[transition-state theory on optB88-vdW//r²SCAN+rVV10] amorphous Si3N4 with 4.3 NH2 and 4.3 NH per nm², carrying the product of Mo(CO)6 → Mo(CO)5* + CO, H2 adsorbed, simulation cell cross-section 1.16 nm² (remark: not checked against measurements; one patch of a glass that a learned potential made; the slab has a lower form): Arrhenius activation energy of molecular desorption (250 °C) = 0.04 eV, log10 of the rate constant of molecular desorption in s⁻¹ (150 °C) = 12.3, log10 of the rate constant of molecular desorption in s⁻¹ (250 °C) = 12.4, log10 of the rate constant of molecular desorption in s⁻¹ (350 °C) = 12.5, log10 of the rate constant of molecular desorption in s⁻¹ (450 °C) = 12.5
[transition-state theory on rev-vdW-DF2//r²SCAN+rVV10] a-SiO2 with a surface OH coverage of 4.1 per nm², (tert-butyl)(dimethylamino)dimethylsilane adsorbed, simulation cell cross-section 1.45 nm² (remark: not checked against measurements; one patch of a glass that a learned potential made; the slab has a lower form): Arrhenius activation energy of molecular desorption (250 °C) = 0.91 eV, log10 of the rate constant of molecular desorption in s⁻¹ (150 °C) = 8.5, log10 of the rate constant of molecular desorption in s⁻¹ (250 °C) = 10.6, log10 of the rate constant of molecular desorption in s⁻¹ (350 °C) = 12.0, log10 of the rate constant of molecular desorption in s⁻¹ (450 °C) = 13.0
[transition-state theory on optB88-vdW//r²SCAN+rVV10] a-Al2O3 with a surface OH coverage of 7.2 per nm², MoO2Cl2 adsorbed on a full inhibitor layer of 1,2-ethanedithiol (bound by ethanedithiol + OH* → C2H5S2* + H2O; 2.7 per nm²), less one molecule per cell,, simulation cell cross-section 1.11 nm² (remark: not checked against measurements; one patch of a glass that a learned potential made; the slab has a lower form; with estimated vibrations): Arrhenius activation energy of molecular desorption (400 °C) = 1.51 eV, log10 of the rate constant of molecular desorption in s⁻¹ (250 °C) = 4.2, log10 of the rate constant of molecular desorption in s⁻¹ (400 °C) = 7.5, log10 of the rate constant of molecular desorption in s⁻¹ (550 °C) = 9.5
[transition-state theory on rev-vdW-DF2//r²SCAN+rVV10] bare (110) face of tungsten, MoOCl4 adsorbed on a full inhibitor layer of acetylacetone (enol) (bound by Hacac → C5H7O2* + ½ H2; 2.7 per nm²), simulation cell cross-section 1.48 nm² (remark: not checked against measurements; each molecule is taken to wait as the bound ion; the adsorbed precursor is ionized, so this holds only at about one per cell; with estimated vibrations): Arrhenius activation energy of molecular desorption (400 °C) = 1.28 eV, log10 of the rate constant of molecular desorption in s⁻¹ (250 °C) = 4.2, log10 of the rate constant of molecular desorption in s⁻¹ (400 °C) = 7.0, log10 of the rate constant of molecular desorption in s⁻¹ (550 °C) = 8.7
[transition-state theory on ωB97M-V//r²SCAN+rVV10] chlorinated monoclinic HfO2(-111), with 2.3 terminal Cl and 6.9 bridging Cl per nm², HfCl4 adsorbed, 1.31 nm² cell (remark: not checked against measurements; includes the strain of a crowded layer): Arrhenius activation energy of molecular desorption (250 °C) = 0.52 eV, log10 of the rate constant of molecular desorption in s⁻¹ (150 °C) = 10.1, log10 of the rate constant of molecular desorption in s⁻¹ (250 °C) = 11.3, log10 of the rate constant of molecular desorption in s⁻¹ (350 °C) = 12.1, log10 of the rate constant of molecular desorption in s⁻¹ (450 °C) = 12.6
[transition-state theory on rev-vdW-DF2//r²SCAN+rVV10] bare Ru(0001), TiCl4 adsorbed on a full inhibitor layer of aniline (bound by aniline → C6H6N* + ½ H2; 1.9 per nm²), 1.57 nm² cell (remark: not checked against measurements; with estimated vibrations): Arrhenius activation energy of molecular desorption (250 °C) = 2.21 eV, log10 of the rate constant of molecular desorption in s⁻¹ (150 °C) = -8.8, log10 of the rate constant of molecular desorption in s⁻¹ (250 °C) = -3.7, log10 of the rate constant of molecular desorption in s⁻¹ (350 °C) = -0.3